Calculated properties

1. L21 ScAg₂In, Au replacing Ag, 1 out of 16: mBEEF (remark: doubtful: it includes the strain energy of another functional's geometry) substitution energy -0.83 eV
2. rhombohedral Bi1 O6 Sn2 Ta1 (space group R3), Sb replacing Sn (site 2 of 2), 1 out of 8: HSE06 hybrid DFT (remark: doubtful: it includes the strain energy of another functional's geometry) substitution energy 2.23 eV
3. chalcopyrite cadmium tin phosphide, Mn replacing Cd, 1 out of 8: DFT (PBEsol) substitution energy 0.53 eV
4. GaAlO3 (space group Cm), Pb substituting for Ga (site 2 of 3), 1 in 9: r²SCAN+rVV10 substitution energy 3.73 eV
5. rhombohedral Al6 Ge5 (space group R3̄c), Sn replacing Ge (6-fold site), 1 out of 20: PET-OMat-S (machine-learned potential) substitution energy 0.41 eV
6. tetragonal Ga1 Pt6 Y1 (space group P4/mmm), Zn replacing Ga, 1 out of 4: r2SCAN meta-GGA substitution energy 0.32 eV
7. tetragonal dizirconium silicide (space group I4/mcm), Nb replacing Zr, 1 out of 16: HSE06 hybrid DFT substitution energy 0.25 eV
8. tetragonal Ga6 La1 Sc1 (space group P4/mmm), Al replacing Ga (next to 8 Ga, 2 La and 2 Sc), 1 out of 24: PET-OMat-S (machine-learned potential) substitution energy 0.12 eV
9. Ti2InN (space group P63/mmc), Se substituting for N, 1 in 8: N12 substitution energy 3.44 eV
10. triclinic Hf3 O12 Sr4 Ti1 (space group P1̄), As replacing O (site 5 of 6), 1 out of 24: DFT (PBEsol) (remark: doubtful) substitution energy 8.23 eV
11. Sr2Pd4ZnP3 (space group P-4m2), Cu substituting for Pd (site 1 of 3), 1 in 16: vdW-DF3-opt1 substitution energy 0.55 eV
12. hexagonal Mo1 O4 W1 (space group P6̄m2), Cr replacing W, +2% (0001) epitaxial strain, dopant fraction 1/4: rev-vdW-DF2 substitution energy 0.84 eV